## 63.5HfO2·19.8Nb2O5·16.8TiO2 glass
DFT (r2SCAN) results
remark: a learned potential made the glass
static dielectric constant: 21.9

## 57.1TiO2·24.3La2O3·18.6Al2O3 glass
r2SCAN with HSE06's shift results
remark: a learned potential made the glass
computed Tauc gap: 4.51 eV
refractive index at 633 nm: 2.074

## amorphous Al54Si46 oxide
r2SCAN+rVV10 results
remark: a learned potential made the glass
density: 2.673 g/cm³
Young's modulus: 95.4 GPa
mean coordination of the cations: 4.20
mean bond length: 1.722 Å
formation energy: -3.05 eV/atom

## Ge22As13Se55S10 glass
DFT (r2SCAN) results
remark: a learned potential made the glass
static dielectric constant: 8.74

## amorphous Al56Si44 oxide
DFT (r2SCAN) results
remark: a learned potential made the glass
static dielectric constant: 6.47

## Ge5Te50Se45 glass
r2SCAN+rVV10 results
remark: a learned potential made the glass
density: 5.105 g/cm³
Young's modulus: 16.4 GPa
mean coordination: 2.22
formation energy: 0.0596 eV/atom

## 58ZrO2·42HfO2 glass
r2SCAN+rVV10 results
remark: a learned potential made the glass
density: 7.185 g/cm³
Young's modulus: 141 GPa
mean coordination of the cations: 6.55
mean bond length: 2.129 Å
formation energy: -3.68 eV/atom

## 71.8ZrO2·28.2Ta2O5 glass
DFT (r2SCAN) results
remark: a learned potential made the glass
static dielectric constant: 20.9

## Sb31Te69 glass
r2SCAN with HSE06's shift results
remark: a learned potential made the glass; this method failed a lab check: Tauc gap, between like materials
computed Tauc gap: 0.604 eV

## amorphous Si94Zr6 oxynitride with 28% N
r2SCAN+rVV10 results
remark: a learned potential made the glass
density: 2.689 g/cm³
Young's modulus: 109 GPa
mean coordination of the cations: 4.05
mean bond length: 1.693 Å
formation energy: -2.37 eV/atom

## As14Se86 glass
DFT (r2SCAN) results
remark: a learned potential made the glass
static dielectric constant: 10.1

## Al0.79Hf0.21O0.705N0.6 glass
r2SCAN with HSE06's shift results
remark: a learned potential made the glass
computed Tauc gap: 4.19 eV
refractive index at 633 nm: 2.022